LiRbGeF6 (P312) / GW (G0W0@PBEsol) / theoretical band gap: 10.85 eV
MoNb3C4 (I4/mmm) / PBEsol / bulk modulus: 330 GPa